Computed values

| formula | symmetry | system | theory | remark | result | experimental value |
|---|---|---|---|---|---|---|
| 10H-SiC | P3m1 | +1% uniaxial strain along [0001], other dimensions held | r²SCAN | - | energy relative to the unstrained cell 1.827 meV/atom; uniaxial stress, positive in tension 5.620 GPa | - |
| ordered Ba0.5Ca0.5AuBi | P-3m1, trigonal | - | LDA | without LO-TO splitting | highest zone-center phonon frequency 194 cm⁻¹ | - |
| Zr3NiN | Cmcm | - | AM05 | - | density of states within about 0.4 eV of the Fermi level 0.624 states/eV per atom | - |
| Ag2InBO4 | I-4, tetragonal | - | SevenNet-0 (machine-learned potential) | doubtful: the cell is unstable against strain in DFT | elastic constant C44 5.62 GPa; Poisson's ratio (Hill average) 0.459; longitudinal speed of sound in a polycrystal 4.511 km/s; transverse speed of sound in a polycrystal 1.236 km/s; elastic Debye temperature 178.5 K | - |
| Pb3MgSe2Te2 | R3m, rhombohedral | (10-10) plane strained biaxially by -1% | DSH+SOC | - | theoretical smallest direct gap 0.398 eV | - |
| HfSi3C4 | R3m, rhombohedral | - | r²SCANh | - | theoretical band gap 2.03 eV | - |
| ordered In0.75Ga0.25As | P-4m2, tetragonal | (110) plane strained biaxially by -0.75% | BEEF-vdW | - | lowest optical phonon at the zone centre (negative if imaginary) 42.53 cm⁻¹ | - |
| Zn3Te2O | Cmc21, orthorhombic | - | PBEsol | - | mean electron effective mass 0.10 electron masses | - |
| ordered Sn0.5Ge0.5O2 | I41md, tetragonal | - | PET-OMat-S (machine-learned potential) | - | mean lattice thermal conductivity at 300 K 12.69 W/(m K); lattice thermal conductivity across the c axis at 300 K 9.264 W/(m K); lattice thermal conductivity along the c axis at 300 K 19.54 W/(m K); mean lattice thermal conductivity at 300 K with a single isotope of each element 12.97 W/(m K) | - |
| wurtzite AlN | P63mc | +1.5% shear strain between [0001] and [1-100] | PBEsol | - | theoretical smallest direct gap 4.063 eV | unstrained AlN (wurtzite, P63mc): band gap 5.9 eV (300 K) |
| BeCd3Se4 | I-42m, tetragonal | - | PBEsol | - | volume 24.7 Å³ per atom | - |
| Na2TiO3 | Imm2, orthorhombic | - | PBEsol | - | shear modulus (Hill average) 43.56 GPa; Young's modulus (Hill average) 107.1 GPa; Poisson's ratio (Hill average) 0.230; longitudinal speed of sound in a polycrystal 6.112 km/s; transverse speed of sound in a polycrystal 3.620 km/s | - |
| In2AlGaSe6 | P1 | - | r²SCAN | - | mean electron effective mass 0.19 electron masses | - |
| HfSnPtSe6 | R3, rhombohedral | (0001) biaxial strain, ε∥ = +2.4%, ε⊥ = 0 | PET-OMat-S+D3(BJ) (machine-learned potential) | - | lowest optical phonon at the zone centre (negative if imaginary) 41.62 cm⁻¹ | - |
| ZrPt2S2Se4 | P3m1 | +4.5% shear strain between [11-20] and [1-100] | HSE06+D3(BJ) | - | theoretical band gap 0.00 eV | - |
| ScPt2Si2 | I4/mmm, tetragonal | - | vdW-DF-C09 | - | volume 16.1 Å³ per atom | - |